Calculated properties

Sn2OF5 (space group C2/m), Br incorporated on the O sublattice (Br_{O}), 1/4 substitution / r2SCAN (remark: doubtful: a label or description may not fit the structure that was computed) / mean distance from the doped site to its 3 nearest neighbours 2.620 Å
SrNi4O8 (space group R-3m), Al incorporated on the O sublattice (Al_{O}) (site 2 of 2), 1/16 substitution / r2SCAN / mean distance from the doped site to its 3 nearest neighbours 1.756 Å / change in volume per atom -4.269 %
MgZnGa (space group P-6m2), Ag incorporated on the Zn sublattice (Ag_{Zn}), 1/12 substitution / r2SCAN (remark: doubtful: the cell's symmetry or starting geometry may have kept it from a lower structure) / mean distance from the doped site to its 3 nearest neighbours 2.544 Å
RbScTe2 (space group R-3m), Sb incorporated on the Te sublattice (Sb_{Te}), 1/14 substitution / r2SCAN (remark: doubtful: the k-mesh, or the interpolation on it, may be too coarse) / mean distance from the doped site to its 3 nearest neighbours 2.921 Å
rhombohedral Ba2BiTaO6, Zr incorporated on the Ba sublattice (Zr_{Ba}), 1/6 substitution / HSE06 / mean distance from the doped site to its 3 nearest neighbours 2.108 Å / change in volume per atom 1.507 %
monoclinic silver carbonate, Ir incorporated on the Ag sublattice (Ir_{Ag}), doped with 25% iridium / r2SCAN / mean distance from the doped site to its 3 nearest neighbours 2.073 Å / change in volume per atom -5.727 %
Cu2Sb2S5, Sn incorporated on the Sb sublattice (Sn_{Sb}) in a sheet, 1/8 substitution / r2SCAN / mean distance from the doped site to its 3 nearest neighbours 2.506 Å
2H-niobium disulfide, P incorporated on the S sublattice (P_{S}), doped with 25% phosphorus / r²SCAN+D3(BJ) / mean distance from the doped site to its 3 nearest neighbours 2.352 Å / change in volume per atom -1.352 %
ZrSnTeS3, Bi incorporated on the S sublattice (Bi_{S}) (site 1 of 3) in a sheet, 1/18 substitution / r2SCAN (remark: doubtful: a label or description may not fit the structure that was computed) / mean distance from the doped site to its 3 nearest neighbours 2.824 Å
RbAuZnS2 (space group C2/m), Br incorporated on the S sublattice (Br_{S}), 1/12 substitution / r2SCAN (remark: doubtful: a label or description may not fit the structure that was computed) / mean distance from the doped site to its 3 nearest neighbours 2.884 Å
YIrO4 (space group P21/c), P incorporated on the O sublattice (P_{O}) (site 1 of 4), 1/32 substitution / r2SCAN / mean distance from the doped site to its 3 nearest neighbours 1.822 Å / change in volume per atom 2.479 %
Cu2C3S3 (space group P-1), Pd incorporated on the Cu sublattice (Pd_{Cu}) (site 3 of 3), 1/8 substitution / PBEsol (remark: doubtful: the cells may differ in a second way, such as a distortion that only some of them made, so their differences needn't come from the stated change) / mean distance from the doped site to its 3 nearest neighbours 2.298 Å
RuB2 (ruthenium diboride) (space group Pmmn), Ga incorporated on the B sublattice (Ga_{B}), doped with 25% gallium / r2SCAN (remark: doubtful) / mean distance from the doped site to its 3 nearest neighbours 2.264 Å
Sb2AsS2 (space group C2/m), Ru incorporated on the S sublattice (Ru_{S}) (3-fold site), 1/12 substitution / r²SCAN+rVV10 / mean distance from the doped site to its 3 nearest neighbours 2.500 Å / change in volume per atom -1.428 %
hexagonal vanadium diboride, Br incorporated on the B sublattice (Br_{B}), 1/16 substitution / r2SCAN / mean distance from the doped site to its 3 nearest neighbours 2.418 Å / change in volume per atom 14.04 %
Zn2WO4 (space group C2/c), P incorporated on the O sublattice (P_{O}) (3-fold site), 1/16 substitution / r2SCAN / mean distance from the doped site to its 3 nearest neighbours 2.334 Å / change in volume per atom 2.577 %
BaNi4O8 (space group R-3m), B incorporated on the O sublattice (B_{O}) (site 1 of 2), 1/16 substitution / r2SCAN (remark: doubtful: a label or description may not fit the structure that was computed) / mean distance from the doped site to its 3 nearest neighbours 1.382 Å
rhombohedral graphite (C) (space group R-3m), Cl substituting for C, 1 in 50 / r²SCAN+rVV10 (remark: doubtful: a reported test of magnetic order or of stability may not show what is said of it) / mean distance from the doped site to its 3 nearest neighbours 1.772 Å
CsB2TaO6 (space group Pmn21), Ga incorporated on the B sublattice (Ga_{B}), doped with 12.5% gallium / HSE06 / mean distance from the doped site to its 3 nearest neighbours 1.827 Å / change in volume per atom -0.528 %
La4LuScO9 (space group Cm), Se incorporated on the O sublattice (Se_{O}) (site 7 of 9), 1/18 substitution / PBEsol / mean distance from the doped site to its 3 nearest neighbours 2.660 Å / change in volume per atom 8.835 %
Ti2Sn3Se10 (space group P-1), Bi incorporated on the Se sublattice (Bi_{Se}) (site 2 of 5), 1/20 substitution / rVV10 (remark: doubtful: a label or description may not fit the structure that was computed) / mean distance from the doped site to its 3 nearest neighbours 2.847 Å
LiBaBi (space group P63/mmc), S substituting for Bi, 1 in 8 / r2SCAN (remark: doubtful) / mean distance from the doped site to its 3 nearest neighbours 2.644 Å
In3Se4 (space group R-3m), Fe incorporated on the In sublattice (Fe_{In}) (3-fold site), 1/12 substitution / r²SCAN+D3(BJ) (remark: doubtful: the run may have ended in a false, metastable or unconverged electronic or spin state) / mean distance from the doped site to its 3 nearest neighbours 2.455 Å
Bi2Si3O9 (space group P63/m), Ta incorporated on the Bi sublattice (Ta_{Bi}), 1/4 substitution / r2SCAN / mean distance from the doped site to its 3 nearest neighbours 1.892 Å / change in volume per atom 7.915 %